{"formula": "HF on Si-terminated tetragonal WSi2(112) with 14.5 preadsorbed F atoms per nm²", "case": "1.24 nm² cell", "xc": "rev-vdW-DF2", "remark": "the surface itself rearranges; the layer rearranges into a lower form than its reference; the layer has a lower arrangement that the search missed; may include a further rebuilding of the surface", "net atoms-in-molecules (AIM) charge of the adsorbate [e]": 0.00, "work function change upon adsorption, ΔΦ [eV]": -0.12, "highest adsorbate normal-mode frequency (harmonic approximation) [cm-1]": 3759}
{"formula": "Hf(HCl)Cp2(NH)Cl adsorbed on Hf/N-terminated HfN(100)", "xc": "rev-vdW-DF2", "remark": "an adsorbate's ring lies on the surface, and has nearly left its metal", "net atoms-in-molecules (AIM) charge of the adsorbate [e]": -2.05, "adsorption-induced work function change at a coverage of one adsorbate per 1.54 nm² [eV]": 0.08, "highest adsorbate normal-mode frequency (harmonic approximation) [cm-1]": 3412}
{"formula": "CH2 adsorbed on Si-terminated PtSi(011) (axes b < a < c) precovered with 15.8 Si per nm²", "case": "1.58 nm² cell", "xc": "rev-vdW-DF2", "remark": "the search may have missed a lower arrangement of the layer", "net atoms-in-molecules (AIM) charge of the adsorbate [e]": -1.26, "work function change upon adsorption, ΔΦ [eV]": -0.11, "highest adsorbate normal-mode frequency (harmonic approximation) [cm-1]": 3009}
{"formula": "MoF6 on the Si-terminated (112) surface of tetragonal MoSi2 bearing 6.5 CH3 species per nm²", "case": "1.24 nm² cell", "xc": "rev-vdW-DF2", "remark": "the surface itself rearranges; the layer rearranges into a higher form than its reference, and a lower one may exist; the layer has a lower arrangement that the search missed; may include a further rebuilding of the surface", "net atoms-in-molecules (AIM) charge of the adsorbate [e]": -1.20, "work function change upon adsorption, ΔΦ [eV]": 1.27, "highest adsorbate normal-mode frequency (harmonic approximation) [cm-1]": 653}
{"formula": "IrCl(CO)3 adsorbed on Ir(111) with a precoverage of 5.8 NH nm⁻²", "case": "1.03 nm² cell", "xc": "rev-vdW-DF2", "remark": "a bond is so stretched that an adsorbate may be little more than its pieces; the layer rearranges into a higher form than its reference, and a lower one may exist", "net atoms-in-molecules (AIM) charge of the adsorbate [e]": -0.58, "work function change upon adsorption, ΔΦ [eV]": 1.07, "highest adsorbate normal-mode frequency (harmonic approximation) [cm-1]": 1995}
{"formula": "Si3H8 adsorbed on Si-terminated CoSi2(111) precovered with 2.7 Me-amd per nm²", "case": "1.49 nm² cell, Me-amd: N,N'-dimethylacetamidinate", "xc": "rev-vdW-DF2", "remark": "the layer has a lower arrangement that the search missed", "net atoms-in-molecules (AIM) charge of the adsorbate [e]": 0.00, "work function change upon adsorption, ΔΦ [eV]": 0.24, "highest adsorbate normal-mode frequency (harmonic approximation) [cm-1]": 2153}
{"formula": "NH2 adsorbed on Ru(0001) with a precoverage of 6.9 CH3 nm⁻²", "case": "1.02 nm² cell", "xc": "rev-vdW-DF2", "net atoms-in-molecules (AIM) charge of the adsorbate [e]": -0.35, "work function change upon adsorption, ΔΦ [eV]": -0.06, "highest adsorbate normal-mode frequency (harmonic approximation) [cm-1]": 3404}
{"formula": "adsorbed SiH3SiH2SiH2 on the silicon-terminated (110) surface of Mo3Si already bearing 3.7 PF3 per square nanometer", "case": "1.35 nm² cell", "xc": "rev-vdW-DF2", "net atoms-in-molecules (AIM) charge of the adsorbate [e]": -0.26, "work function change upon adsorption, ΔΦ [eV]": -0.15, "highest adsorbate normal-mode frequency (harmonic approximation) [cm-1]": 2165}
{"formula": "WCl5 adsorbed on fluorinated wurtzite ZnO(10-10), with 11.9 F per nm²", "case": "coverage 0.75 per nm², intact", "xc": "r2SCAN+rVV10", "remark": "partly dissociated, with a bond stretched by over 18%; the surface is metastable, as it has a lower form; at best metastable, as a reacted form is lower in r2SCAN+rVV10; a bond of the surface opens", "net QTAIM charge of the adsorbate [e]": -0.15, "vacuum energy level shift on adsorption [eV]": -0.33, "absolute Hirshfeld spin moment of the adsorbate [Bohr magnetons]": 1.00}
{"formula": "BF3 adsorbate on a clean GaN(10-10) substrate", "case": "coverage 1.01 per nm², intact", "xc": "r2SCAN+rVV10", "remark": "partly dissociated, with a bond stretched by over 18%", "net QTAIM charge of the adsorbate [e]": -0.09, "vacuum energy level shift on adsorption [eV]": 0.85}
{"formula": "Pt(MeCp)Me3 adsorbed on aminated monoclinic HfO2(001), with 3.8 bridging NH2 and 3.8 bridging OH per nm²", "case": "coverage 0.95 per nm², intact", "xc": "r2SCAN+rVV10", "remark": "the surface is metastable, as it has a lower form", "net QTAIM charge of the adsorbate [e]": -0.01, "vacuum energy level shift on adsorption [eV]": -0.14}
{"formula": "MoO2I2 adsorbed on Mo(321) precovered with 7.2 CO per nm²", "case": "1.11 nm² cell", "xc": "rev-vdW-DF2", "remark": "the layer rearranges into a higher form than its reference, and a lower one may exist; it may split as it lands", "net atoms-in-molecules (AIM) charge of the adsorbate [e]": -1.79, "work function change upon adsorption, ΔΦ [eV]": -0.11, "highest adsorbate normal-mode frequency (harmonic approximation) [cm-1]": 539}